## intermetallic Sr2Ca2Mg (#139), (110) surface plane, d_slab = 8.8 Å
GGA-PBEsol results
remark: doubtful
DOS within ~0.2 eV of EF: 1.296 states/eV per atom